First-principles data

Within LAK, Cr4IrRh3 (space group I4/mmm) (remark: doubtful: it includes the strain energy of another functional's geometry) is found to have a ΔE_mix vs. P4/mmm CrRh and P4/mmm CrIr of -8.023 meV atom⁻¹.